Computed values

transition-state theory on rev-vdW-DF2//r²SCAN+rVV10 predicts that dicarbonyl(methylcyclopentadienyl)(nitrosyl)molybdenum adsorbed on Cu2O(100) with bridging OH at an areal density of 5.6/nm², standing in for copper's native oxide (1.43 nm² slab cell, gas phase at 10 Pa) (remark: not checked against measurements) has a log10 of the equilibrium fractional coverage by the intact molecule at 250 °C, ignoring reactions of -8.0.
PBE0-D3(BJ)//ωB97X-D3(BJ) predicts that the gas-phase oxidative addition CoCp(CO) + CH4 → CoH(CH3)Cp(CO) (remark: the same calculation in ωB97M-V missed its lab check on transition metals' reaction enthalpies; a species has a lower, rearranged form; a species is a high-lying singlet, not what would really form) has a ΔrH(298 K) of 65.0 kJ/mol.
r2SCAN predicts that an O atom (bonded to 1 In and 3 Zn; 3.61 Å from the defect) at interstitial H (charge -1; as a hydroxyl; nearest metals Zn at 2.5 Å, In at 2.6 Å, In at 2.7 Å, Zn at 2.8 Å and In at 2.8 Å) in amorphous In-Zn mixed oxide with a molar In-to-Zn ratio of 1:1 (remark: not checked against measurements; a learned potential made the glass; it may ionize in a larger cell; metals trap two of the electrons, and in HSE06 such forms are almost never as stable as charge +1; includes a lasting rearrangement of the glass; without the cell's charged background, about 0.2 eV higher per unit of positive charge; with the core hole its sign may differ) has an initial-state oxygen 1s core-electron binding energy minus its mean value in the film without defects of 0.13 eV and an initial-state O 1s core-level binding energy shift relative to the same atom in the defect-free structure of 0.02 eV.
HSE06-D3(BJ)//r²SCAN+rVV10 predicts that the reaction Si-H* + RuCpEt(CO)2 → Si-RuEt(CO)2* + CpH (RuCpEt(CO)2 = dicarbonyl(cyclopentadienyl)(ethyl)ruthenium) on Si(100)-(2×1), with one H on each dimer atom (1.18 nm² cell) (remark: r2SCAN+rVV10 missed its lab check on barriers) has a barrier height measured from the adsorbed state of 1.86 eV and an ETS relative to the separated reactants of 1.23 eV.
HSE06 predicts that Al-site Ni in alpha-AlF3 (remark: this method missed its lab check on levels) has an emission FWHM at 300 K for electron capture in charge state 0 of 0.85 eV.
ωB97M-V/SMD//B3LYP-D4 gives the sixth transition state in the aqueous cleavage of the Si-N bond of Si(NH2)(OH)2-NH2 (a cluster model of silicon nitride) by OH⁻ (3 further explicit waters, etchant at 1 mol/L, associative path; at this point: Si-N breaks) a Si-N Wiberg bond order (bond to the leaving group) of 0.24, an IAO atomic charge at the Si centre of 1.78 e and a charge of the departing N atom in the intrinsic atomic orbital basis of -0.79 e.
rev-vdW-DF2 predicts that an ordered monolayer of the amine C18H39N (R-NH2 → RNH2*, R = octadecyl) on bare anatase TiO2(101) slab (Γ = 3.45 molecules nm⁻², 2/cell) (remark: this kind of calculation missed its lab check; such tilts were far too large) has an average tail tilt angle from the surface normal of 53 degrees.
HISS predicts that B on Ga's site in wurtzite GaN (space group P63mc) (net spin 1 μB at charge +1 and 0 μB at charge 0) (remark: such values missed their lab check) has a photon energy of vertical emission on electron capture at charge +1, if radiative of 2.09 eV and a Franck-Condon photoionization energy for hole release from charge +1 of 1.97 eV.
ωB97M-V/SMD//B3LYP-D4 gives the aqueous cleavage of the Si-H bond of Si(OSiH3)3-H (a cluster model of silicon's native oxide) by HF with H3O⁺ (3 further explicit waters, etchant at 1 mol/L, its parts already together, associative path) (remark: this method missed its lab check) a gas-phase electronic term ΔE‡_gas of the Gibbs energy of activation at 25 °C of 23.5 kJ/mol, a continuum solvation contribution to ΔG‡ at 25 °C of 0.8 kJ/mol, a ΔZPE‡ at 25 °C of 11.7 kJ/mol, a ΔH‡_thermal (25 °C, excl. ZPE) of -1.9 kJ/mol and an entropic contribution (−TΔS‡) to the Gibbs free energy of activation at 25 °C of 63.2 kJ/mol.
PBEsol (partly with r²SCAN force constants) + T-matrix and Boltzmann transport predicts that P-site C in cubic BP (charge state -1, free-carrier scattering neglected, defect concentration 1 × 10²⁰ cm⁻³) (remark: the same calculation in r2SCAN missed its lab check on dopants that give free carriers; from a small supercell, whose images affect the defect strongly) has a κL (300 K, defect mass perturbation only) of 381 W m⁻¹ K⁻¹ and a phonon thermal conductivity at 300 K with defect-induced force-constant changes but no mass difference of 439 W m⁻¹ K⁻¹.
rev-vdW-DF2 predicts that the reaction Al(CH3CH(CH2)CH3)Cl2* → AlCl2* + CH3CH(CH2)CH3* on Al/Sc-terminated Al3Sc(111) (remark: this method missed its lab check) has a forward barrier Ea,fwd, referenced to the adsorbed reactant of 0.90 eV and a transition-state energy relative to the gas-phase reactant of -1.02 eV.
RPBE gives diffusion of the Si vacancy along the (114)[1-10] symmetric tilt grain boundary in C11b WSi2 (remark: not checked against measurements) a segregation energy referenced to the identical defect in bulk WSi2 (negative values favor segregation) of -1.89 eV.
LDA gives polar o-HfO2 with 6.25% of the cations replaced by Bi and 1.56% of the O sites left vacant as compensation (relaxed lattice parameters and positions (zero stress), one Hf30Bi2O63 SQS, no configurational averaging) (remark: not checked against measurements) a lattice parameter a of 5.214 Å, a unit-cell edge b of 4.994 Å and a lattice parameter c of 5.032 Å.
RPBE on rescaled r²SCAN geometries predicts that a free-standing (110) slab, 1.12 nm thick, of cubic Mo (space group Im-3m) (5 atomic planes, ordered array of 7.1 Cl adatoms per nm² on the upper surface, at 300 K, current flow in the [001] direction) (remark: not checked against measurements; the adsorbed atoms are so close that they probably repel and overlap) has a ballistic conductance per unit width of 12.8 G₀/nm, a specific ballistic conductance Gb/A of 0.885 ×10¹⁵ S/m², a conductance per unit cross section relative to bulk in the ballistic limit of 0.710, a bulk-normalized conductivity (CRTA, same τ as bulk) of 0.526 and a ballistic conductance ratio G/G_clean (same crystallographic direction) of 0.648.
optB88-vdW//rev-vdW-DF2 predicts that the reaction CH3NC(CH2)NCH* → CH3NCCH2* + HCN* on Ru(10-11) (remark: not checked against measurements) has a reaction energy for separately adsorbed reactants and products of -0.99 eV.
harmonic transition-state theory on r²SCAN+rVV10//rev-vdW-DF2 gives SiF2I* ⟶ SiFI* + F* at the Si-terminated (011) facet of IrSi (lattice constants b < a < c) (remark: the same calculation in rev-vdW-DF2 missed its lab check on barriers) a log10 k_fwd (s⁻¹) at 200 °C of 8.0, a log10 k_fwd (s⁻¹) at 300 °C of 8.8, a log10 k_fwd (s⁻¹) at 400 °C of 9.4 and a 300 °C reverse rate constant per site at unit coverages, log10(k/s⁻¹) of 3.9.
ωB97M-V/SMD//B3LYP-D4 with 12 explicit outer waters gives [Ce(C2H5NO2)(OH)(H2O)5]³⁺ in aqueous solution (dodecahedral, singlet, ligand bound by 2 carboxyl O, protonated at amine N; ligand, in any protonation state: glycinate) a total IAO charge on the outer water molecules of 0.72 e.
PBEsol on rescaled r²SCAN geometries predicts that diffusion of interstitial O in cubic Ag (space group Fm-3m) (remark: the same calculation in r2SCAN missed its lab check on diffusivities) has a migration barrier for 3D diffusion without ZPE correction of 0.49 eV and a migration energy Em for three-dimensional diffusion including r2SCAN ZPE of 0.48 eV.
rev-vdW-DF2//r²SCAN+rVV10 predicts that the reaction H* + H* → H2(g) (recombinative desorption) at neighbouring atoms of two dimers in one row (Si-H and Si-H) on hydrogen-passivated silicon (001) 2×1 surface with one Ga neighbour in the top layer, at the nearest equivalent site not bonded to the reaction site (Ga with no H attached, in-plane cell area 2.36 nm2) (remark: not checked against measurements) has a reaction energy with products at infinite separation of 2.22 eV, a reaction energy to the adsorbed products, before desorption of 2.14 eV and an energy cost of desorbing the gaseous product from the surface of 0.08 eV.
transition-state theory on optB88-vdW//r²SCAN+rVV10 (no better than guessing on published processes) predicts that the initial uptake of MoO2Cl2 after the inhibitor butanethiol (100 Pa; a full layer wherever it stays) on TiN(111), with a full layer of O in the places of the next N, and H on one O in three versus amorphous HfO2 with 6.7 OH per nm² (precursor at 10 Pa) (remark: r2SCAN+rVV10 missed its lab check on sticking probabilities; first steps on ideal surfaces, not a film's selectivity; one patch of a glass that a learned potential made; the limits are for a further step that takes 1 s or no time; this approach missed its lab check on selectivity; uptake on oxidised TiN is rough) has a lower bound on log₁₀(r_TiN,ox/r_HfO2) for oxidized TiN at 250 °C of -1.2 and an upper limit of log10 of the uptake rate on oxidized TiN over that on HfO2 at 250 °C of 3.2.
rev-vdW-DF2 on r²SCAN+rVV10 geometries predicts that Ti adatom on freestanding O-doped divacancy graphene with 4 O atoms substituted at the vacancy edge (remark: not checked against measurements; leaving the opening costs more; a lower state that displaces an atom of the sheet isn't counted) has a cross-layer diffusion barrier from the global-minimum site of 2.54 eV.
r²SCAN-D4/SMD//B3LYP-D4 predicts that Si(OH)3–OSi(OH)3 + H3O⁺(aq) (Si–O acid hydrolysis, SiO2 cluster model) (no further explicit waters, etchant at 1 mol/L, associative path) (remark: this method missed its lab check; the change with temperature is unreliable; with so few waters the separated reactants lie too high, so the etchant seems too reactive) has a log10 of the reaction rate per bond in 1/s from the Eyring equation at 80 °C with 1 M etchant of -1.2 and a log10 of the reaction rate per bond in 1/s from the Eyring equation at 160 °C with 1 M etchant of 1.6.
HSE06 on r²SCAN geometries predicts that As-doped Ge (Fd-3m, 3.4×10²⁰ cm⁻³, 0.781 at.% substitutional As) (periodic dopants in charge state q = 0, undoped lattice parameters from r2SCAN, w/o SOC, CB edge taken as Ec(L)) (remark: this method missed its lab check; the sampled k-points may miss some valleys) has a m*e,opt of 0.143 m₀ and a Drude plasma frequency of 1.81 eV.
BEEF-vdW on rescaled rev-vdW-DF2 geometries gives a single C-for-Ta substitution 4.0 Å under the terminating Al plane of Al3Ta(110) (optimized geometry has C off its nominal site) (remark: the same calculation in rev-vdW-DF2 missed its lab check on pure metals) a substitution energy of C for Ta (C referenced to gas-phase CH4 minus 2 H2, Ta to solid Ta) of 4.62 eV.
PBE0-D3(BJ)/SMD//B3LYP-D4 gives aqueous-phase Si–C scission by F⁻ in the Si(OH)F2-CH2SiH3 cluster model of SiC or SiCO (1 M etchant, 3 more waters treated explicitly, associative channel) (remark: this method missed its lab check) a complexation free energy at 25 °C (reactant complex minus separated reactants) of 8.6 kJ/mol, a G_rel of the 1st TS (forming Si–F bond, 25 °C, zero at separated reactants) of 29.2 kJ/mol, a Gibbs free energy of the intermediate (adduct) relative to the separated reactants at 25 °C of 7.0 kJ/mol, a Gibbs energy of the second transition state relative to the separated reactants (Si-O forms, Si-C breaks and H transfer, 25 °C) of 138.8 kJ/mol and a G(product complex) − G(separated reactants) at 25 °C of -75.8 kJ/mol.
r²SCAN+rVV10 gives the reaction O-H* + Si(nPr)(OMe)3 → O-Si(nPr)(OMe)2* + MeOH (Si(nPr)(OMe)3 = trimethoxy(propyl)silane) on methylated amorphous SiO2 with 2.8 Si-CH3/nm² and 1.4 OH/nm² (model of SiOCH) (1.45 nm² surface unit cell) (remark: not checked against measurements; one patch of a glass that a learned potential made; the slab may have a lower form) a reaction energy with the products still adsorbed, referenced to the separated reactants of -1.01 eV, an overall energy change of reaction from isolated reactants to isolated products of -0.67 eV and a reaction energy for desorption of the gaseous product of 0.34 eV.
r2SCAN gives an O atom (bonded to 3 In and 1 Ga at 1.84 to 2.34 Å) in amorphous InGaZnO4 of low density (5.24 g/cm³) (defect-free, quenched sample 8) (remark: such values missed their lab check; a learned potential made the glass) a C_Q (e²qQ/h) of ¹⁷O of -2.22 MHz and an asymmetry ηQ of the quadrupole coupling tensor of 0.89.
optB88-vdW//rev-vdW-DF2 gives SiH2CH3 adsorbed on the Co/Si termination of CoSi(100) (remark: the same calculation in rev-vdW-DF2 missed its lab check) a formation energy referenced to gas-phase CH4, SiH4 and H2 of -0.86 eV.
r²SCAN-D4/SMD//B3LYP-D4 gives the aqueous cleavage of the Si-Si bond of SiF-Si under the dimer of a nine-atom cage cut from Si(100) and capped with H (a cluster model of silicon) by F⁻ (1 M etchant, 3 more waters treated explicitly, associative channel) (remark: this method missed its lab check; in ωB97M-V/SMD it lies below a neighboring minimum, so is no barrier from that side) a G_rel of the 1st TS (forming Si–F bond, 25 °C, zero at separated reactants) of 24.9 kJ/mol.
r2SCAN gives interstitial H at the Si core of the Frank partial of vacancy type in hexagonal SiC (space group P6_3mc) (4H, 1/4[0001] Burgers vector, ⟨11-20⟩ line, (0001) fault, lowest core configuration found, one defect per 12.3 Å of dislocation line) (remark: this method missed its lab check in Si) a defect–dislocation interaction energy, attraction counted as positive, Fermi energy 0.57 eV above the valence band edge of 1.85 eV and a defect–dislocation interaction energy, attraction counted as positive, Fermi energy 1.74 eV above the valence band edge of 1.86 eV.
HSE06 gives interstitial N in beta-Si3N4 (space group P63/m) (charge +2, spin 1/2, about Cs symmetry, nucleus: Si with 4 N at 1.68 to 1.94 Å, 2.48 Å from the atom with the most spin) (remark: the isotropic part lacks core polarization) a weakest principal silicon-29 hyperfine coupling of -31.4 MHz, an intermediate-magnitude principal value of the ²⁹Si hyperfine tensor of -31.7 MHz and a largest-magnitude principal component of A(²⁹Si) of -55.3 MHz.
HSE06 predicts that an added Cl atom (bonded to 1 Si at 2.08 Å; 0.4 Å into the amorphous SiO2 from the Si/SiO2 interface at the channel's upper face) at a Si dangling bond (backed by two Si and one O) with added Cl (charge 0; 0.2 Å into the Si from the Si/SiO2 interface at the channel's upper face) in a stack of film of HfO2 on SiO2-covered Si(001) (remark: one small model of the interface) has a ground-state Cl partial charge from intrinsic atomic orbitals of -0.28 e.